orthorhombic Pb4Ti2Sb2O13 [Imm2, #44], neutral missing antimony atom, simulation box of 42 atoms
functional: PBE
average outward displacement of the defect's nearest neighbors: 0.440 Å
largest host-atom relaxation distance: 0.729 Å